Computed values

NaSb [F-43m, no. 216] | AM05 | density of states within about 0.2 eV of the Fermi energy: 1.966 states/eV per atom | mean Fermi velocity ⟨vF⟩: 3.009 10⁵ m/s